Computed values

The Mg_In–Be_In center in zincblende InP (charge 0, Cs symmetry, local vibrational mode: the 6th highest of 11 found about its light atoms, mostly of atoms other than the defect's Be and Mg, in a phonon gap) was studied in r2SCAN (remark: its lab check passed, but had no case like this; the defect has a further local mode, which wasn't calculated; further local modes may be missing), where its harmonic wavenumber equals 272 cm-1.